DFT results

Within r²SCAN, MgPdPt6 (P4/mmm) is found to have a states at the Fermi level of 1.04 per eV per atom. ZrNb2B6 (P6/mmm) was studied in r²SCAN, where its states at the Fermi level equals 0.25 per eV per atom. Within r²SCAN, MnRhP (Pnma) is found to have a states at the Fermi level of 0.36 per eV per atom. Within r²SCAN, Ca3Pd4Sn7 (C2/m) is found to have a states at the Fermi level of 0.41 per eV per atom. Zr3AuAl3Si2 (P-62m) was studied in r²SCAN, where its states at the Fermi level equals 0.58 per eV per atom. α-HfSb2 was studied in r²SCAN, where its states at the Fermi level equals 0.16 per eV per atom. Fe2NiSi (F-43m) was studied in r²SCAN, where its states at the Fermi level equals 0.43 per eV per atom. Within r²SCAN, La3Au4Ga2 (C2/m) is found to have a states at the Fermi level of 0.72 per eV per atom. Within r²SCAN, CaPd5Ga2 (Immm) is found to have a states at the Fermi level of 0.27 per eV per atom. Within r²SCAN, Mg14NiSn (Amm2) is found to have a states at the Fermi level of 0.35 per eV per atom. Pt2As (C2/m) was studied in r²SCAN, where its states at the Fermi level equals 0.45 per eV per atom. Within r²SCAN, TiNiPt2 (P4/mmm) is found to have a states at the Fermi level of 0.15 per eV per atom. CaNiGeSi (Cmcm) was studied in r²SCAN, where its states at the Fermi level equals 0.38 per eV per atom. LaRe4GeSi (Amm2) was studied in r²SCAN, where its states at the Fermi level equals 0.48 per eV per atom. Within r²SCAN, SrMgAg4 (F-43m) is found to have a states at the Fermi level of 0.57 per eV per atom. Within r²SCAN, Ti6CoP2 (P-62m) is found to have a states at the Fermi level of 0.61 per eV per atom. Within r²SCAN, CoRu3As8 (P2/m) is found to have a states at the Fermi level of 0.093 per eV per atom. MgZn14Ga (Amm2) was studied in r²SCAN, where its states at the Fermi level equals 0.23 per eV per atom. Zr3MnB7 (Cmcm) was studied in r²SCAN, where its states at the Fermi level equals 0.21 per eV per atom. Within r²SCAN, Pd14AgGe (Amm2) is found to have a states at the Fermi level of 1.16 per eV per atom. BaRh6Ge3Si (P-6m2) was studied in r²SCAN, where its states at the Fermi level equals 0.39 per eV per atom. Within r²SCAN, Mg3Ir2In3 (P-62m) is found to have a states at the Fermi level of 0.37 per eV per atom. Ni2FeTe6 (C2/m) was studied in r²SCAN+rVV10, where its states at the Fermi level equals 0.43 per eV per atom. Sm-type Gd was studied in r²SCAN, where its states at the Fermi level equals 0.75 per eV per atom.